rhombohedral LaIBrF [R3m] by r²SCAN+rVV10 shifted to the HSE06 gap -> threshold energy for direct absorption of 1 per micrometer 4.05 eV, calculated absorption threshold measured from the band-gap energy 0.05 eV, threshold energy for direct absorption of 10 per micrometer 4.46 eV, linear absorption coefficient (direct transitions, 589 nm) 0.00 per μm, ideal solar cell efficiency for a 0.5 μm thick absorber with direct absorption only 0.0 %
Sr8Bi5Te [I-4] by r²SCAN+rVV10 -> minimum Sr–Bi interatomic distance 3.36 Å, minimum Sr–Te interatomic distance 3.37 Å
triclinic AgBr2Cl5 [P1] by r²SCAN+rVV10 shifted to the HSE06 gap -> zero-frequency electronic refractive index 2.28, ε_∞ 5.19, n(589 nm) 2.50, birefringence Δn at long wavelengths 1.036, refractive-index anisotropy at 589 nm 1.360, threshold energy for direct absorption of 1 per micrometer 2.70 eV
monoclinic Co2P5O15 [P2/c] by r²SCAN+U -> 3d orbital population per Co atom (occupied states) 6.9, normalized first moment of the occupied Co 3d projected density of states about E_F -4.00 eV, 3p orbital population per P atom (occupied states) 1.1, normalized first moment of the occupied P 3p projected density of states about E_F -6.55 eV, 2p orbital population per O atom (occupied states) 4.9, normalized first moment of the occupied O 2p projected density of states about E_F -3.95 eV
monoclinic C5H9NO2PbS [P21] by r²SCAN+rVV10 -> mean net atomic charge of N from Bader analysis -1.17 e, mean net atomic charge of H from Bader analysis 0.12 e, mean net atomic charge of Pb from Bader analysis 1.23 e, mean net atomic charge of C from Bader analysis 0.40 e, mean net atomic charge of O from Bader analysis -1.27 e, mean net atomic charge of S from Bader analysis -0.57 e
monoclinic Tl3UI2F6 [C2/m] by r²SCAN+U shifted to the HSE06 gap -> zero-frequency electronic refractive index 1.90, ε_∞ 3.61, n(589 nm) 2.01, birefringence Δn at long wavelengths 0.178, refractive-index anisotropy at 589 nm 0.231, threshold energy for direct absorption of 1 per micrometer 2.41 eV
Y4Cu5Zn3 [Pm] by r²SCAN -> formation energy -0.32 eV per atom
orthorhombic VOBr2 [Immm] by r²SCAN+U+rVV10 -> ⟨V_Bader⟩(V) 8.5 Å^3, ⟨V_Bader⟩(O) 13.5 Å^3, ⟨V_Bader⟩(Br) 30.7 Å^3
orthorhombic TiNi6Al6 [Immm] by r²SCAN -> magnetic moment per atom 0.12 μB per atom
monoclinic Y6P5S [C2/m] by r²SCAN -> single-crystal elastic constant C11 175 GPa, single-crystal elastic constant C12 43.8 GPa, single-crystal elastic constant C13 56.7 GPa, single-crystal elastic constant C22 176 GPa, single-crystal elastic constant C23 56.9 GPa, single-crystal elastic constant C33 162 GPa
orthorhombic ordered Hf0.125Zr0.625Ti0.25 [Immm] by r²SCAN -> CIELAB lightness L* 81, CIE 1976 a* coordinate 1, CIELAB b* (+ yellow, − blue) 2, chroma C* 2
tetragonal Y2Ir4AlSi3 [P-4m2] by r²SCAN -> N_4d(E_F) of Y in states/(eV·Y atom) 0.81, N_5d(E_F) of Ir in states/(eV·Ir atom) 0.45, N_3p(E_F) of Al in states/(eV·Al atom) 0.51, N_3p(E_F) of Si in states/(eV·Si atom) 0.42
MgHfIrAl [F-43m] by r²SCAN shifted to the HSE06 gap -> linear absorption coefficient (direct transitions, 589 nm) 1.3 per μm, ideal solar cell efficiency for a 0.5 μm thick absorber with direct absorption only 15.3 %
orthorhombic Eu3Au [Pnma] by r²SCAN -> minimum Eu–Au interatomic distance 3.08 Å
BaFeBr4 [I4122] by r²SCAN+U+rVV10 -> energy offset ΔE to the next same-spin valence band 0.72 eV
monoclinic Tl4WF7 [C2/m] by r²SCAN+U -> m*_DOS (electrons) 1.3 m0, electron effective density of states (Nc) at 300 K 3.6e+19 per cm³, energy difference from the first conduction band to the next with the same spin 0.04 eV, m_h 45 m0, m*_DOS,h 16 m0, N_V (300 K) 1.6e+21 per cm³
orthorhombic ZrPt2Zn [Pmmn] by r²SCAN -> 450 nm reflectance 50 %, 550 nm reflectance 52 %, 633 nm reflectance 54 %, 650 nm reflectance 54 %
monoclinic Sr3Zn4Al2 [C2/m] by r²SCAN -> mean net atomic charge of Sr from Bader analysis 1.32 e, mean net atomic charge of Zn from Bader analysis -1.01 e, mean net atomic charge of Al from Bader analysis 0.03 e
orthorhombic VIrGa [Cmcm] by r²SCAN -> electric field gradient (EFG) V_zz at vanadium nuclei -2.63 ×10²¹ V/m², EFG asymmetry parameter η at the V site 0.06, absolute value of the nuclear quadrupole coupling constant of vanadium 3.30 MHz, highest nuclear quadrupole resonance frequency of vanadium 0.707 MHz, electric field gradient (EFG) V_zz at gallium nuclei 2.09 ×10²¹ V/m², EFG asymmetry parameter η at the Ga site 0.97
orthorhombic Ag2CuHF6 [Pmn21] by r²SCAN -> hull distance 46 meV per atom, cohesion energy 3.21 eV per atom, crystallographic density D_x 5.02 g/cm3
MnIr2 [Cm] by r²SCAN -> max. atomic-sphere spin moment m_s 3.69 Bohr magnetons
Na3AuS2 [R-3c] by HSE06 -> calculated bandgap energy 3.45 eV
IrNb3Te6 [P6322] by r²SCAN -> CIELAB lightness L* 70, CIE 1976 a* coordinate 1, CIELAB b* (+ yellow, − blue) -5, chroma C* 6
monoclinic RbPb2BiCl8 [P2/m] by r²SCAN+rVV10 -> ⟨V_Bader⟩(Rb) 27.2 Å^3, ⟨V_Bader⟩(Pb) 25.2 Å^3, ⟨V_Bader⟩(Bi) 20.4 Å^3, ⟨V_Bader⟩(Cl) 34.6 Å^3